First-principles data

Within MACE-MPA-0 (machine-learned potential), ScNiBi (F-43m) (on the lattice of ScNiSb) is found to have a longitudinal speed of sound in a polycrystal of 4.914 km/s, a transverse speed of sound in a polycrystal of 2.609 km/s and an elastic Debye temperature of 325.2 K.

Within MACE-MPA-0 (machine-learned potential), AgLi (Pm$\bar{3}$m, #221) (on the lattice of LiPt) is found to have a longitudinal speed of sound in a polycrystal of 4.685 km/s, a transverse speed of sound in a polycrystal of 2.140 km/s and an elastic Debye temperature of 306.6 K.

CaLu$_2$S$_4$ (Fd$\bar{3}$m, #227) was studied in MACE-MPA-0 (machine-learned potential), where its longitudinal speed of sound in a polycrystal equals 4.091 km/s, its transverse speed of sound in a polycrystal equals 1.756 km/s and its elastic Debye temperature equals 200.0 K.

Within MACE-MPA-0 (machine-learned potential), GdO$_3$Ti (Pm$\bar{3}$m, #221) is found to have a longitudinal speed of sound in a polycrystal of 6.609 km/s, a transverse speed of sound in a polycrystal of 3.200 km/s and an elastic Debye temperature of 467.5 K.

Experimentally, unstrained TiN (Fm-3m) has a longitudinal speed of sound of 9.4 km/s (Brillouin scattering) and a transverse speed of sound of 5.72 km/s (Brillouin scattering). Experimentally, unstrained TiN (rock-salt (B1), Fm-3m) has a Debye temperature of 636 K. Within MACE-MPA-0 (machine-learned potential), titanium nitride (Fm$\bar{3}$m, #225) (on the lattice of TiC) is found to have a longitudinal speed of sound in a polycrystal of 8.732 km/s, a transverse speed of sound in a polycrystal of 5.214 km/s and an elastic Debye temperature of 793.1 K.

CsCl-type RuTi was studied in PET-OMat-S (machine-learned potential), where its longitudinal speed of sound in a polycrystal equals 6.442 km/s, its transverse speed of sound in a polycrystal equals 3.581 km/s and its elastic Debye temperature equals 485.6 K.

cubic perovskite strontium ferrate(IV) was studied in PET-OMat-S (machine-learned potential), where its longitudinal speed of sound in a polycrystal equals 6.711 km/s, its transverse speed of sound in a polycrystal equals 3.982 km/s and its elastic Debye temperature equals 575.2 K.

Measurements on CoSb3 (Im-3) find a longitudinal speed of sound of 4623 m/s, a transverse speed of sound of 2.8 km/s (skutterudite, 298 K, 95% dense) and a Debye temperature of 307 K (skutterudite, 298 K, from elastic constants, 99.5% dense). skutterudite cobalt triantimonide was studied in PET-OMAD-S (machine-learned potential), where its longitudinal speed of sound in a polycrystal equals 4.634 km/s, its transverse speed of sound in a polycrystal equals 2.760 km/s and its elastic Debye temperature equals 321.3 K.

Os$_2$RbSe$_6$ (Fd$\bar{3}$m, #227) was studied in MACE-MPA-0 (machine-learned potential), where its longitudinal speed of sound in a polycrystal equals 3.074 km/s, its transverse speed of sound in a polycrystal equals 1.584 km/s and its elastic Debye temperature equals 173.9 K.

Within PET-OMat-S (machine-learned potential), CdCu$_3$O$_4$ (Pm$\bar{3}$m, #221) is found to have a longitudinal speed of sound in a polycrystal of 5.165 km/s, a transverse speed of sound in a polycrystal of 1.814 km/s and an elastic Debye temperature of 277.7 K.

zinc chromite (I4$_1$/amd, #141) was studied in DFT-PBEsol, where its longitudinal speed of sound in a polycrystal equals 7.165 km/s, its transverse speed of sound in a polycrystal equals 3.432 km/s and its elastic Debye temperature equals 531.8 K.

Within PET-OMat-S (machine-learned potential), MoW (Pm$\bar{3}$m, #221) (on the lattice of NbW) is found to have a longitudinal speed of sound in a polycrystal of 5.095 km/s, a transverse speed of sound in a polycrystal of 2.829 km/s and an elastic Debye temperature of 363.9 K.